First-principles data

PBE+D3(BJ) run on ordered In0.5Ga0.5S (space group P-3m1), freestanding sheet, N = 2 layers finished: EA = 4.38 eV
GGA-PBEsol run on rutile GeO2 (space group P42/mnm), (100) surface, 11.1 Å film finished: EA = 6.29 eV
r²SCAN run on hafnium tin oxide (HfSnO4) (space group P2_1/c), (001) surface plane, film 10.7 angstroms in thickness finished: EA = 3.94 eV
r²SCAN run on MgCdZnO3 (space group P3m1), (11-20) surface, 6.3 Å film finished: EA = 3.98 eV
PW91 run on magnesium calcium tin sulfide (Mg2CaSn2S5) (space group I4/mmm), (100) surface plane, film 8.0 angstroms in thickness finished: EA = 3.11 eV
HSE06@PBE run on ordered PtSe0.75S1.25, freestanding sheet (remark: doubtful) finished: EA = 4.21 eV
rVV10 run on hafnium sulfide (HfS2) (space group P6_3/mmc), freestanding sheet, N = 4 layers finished: EA = 6.06 eV
GGA-PBEsol run on carobbiite (KF), (001) surface plane, film 13.5 angstroms in thickness finished: EA = 0.69 eV
vdW-DF run on tin zinc oxide (Sn5ZnO6) (space group Pmm2), freestanding sheet, N = 2 layers (remark: doubtful) finished: EA = 2.73 eV
GGA-PBE run on Ga2AlP3 (space group P3m1), (11-20) surface, 3.8 Å film finished: EA = 3.77 eV
PBE0@PBE run on ordered Mg0.5Zn0.5O (100) (space group Pmn2_1), film 6.6 angstroms in thickness finished: EA = 2.99 eV
GGA-PBEsol run on LiAlO2 (space group P41212), (001) surface, 7.8 Å film finished: EA = 2.55 eV
GGA-PBEsol run on CsCNO (010) (space group Pnma), film 9.6 angstroms in thickness finished: EA = 1.15 eV
LDA run on strontium copper sulfide (SrCu2S2) (space group I4/mmm), (101) surface plane, film 10.7 angstroms in thickness finished: EA = 4.09 eV
PBEsol+D3(BJ) run on LuTlAsCl (space group R3m), sheet, 1 layer (remark: doubtful) finished: EA = 3.34 eV
LDA run on alpha-cristobalite-like CO2 (001), film 8.5 angstroms in thickness finished: EA = 3.92 eV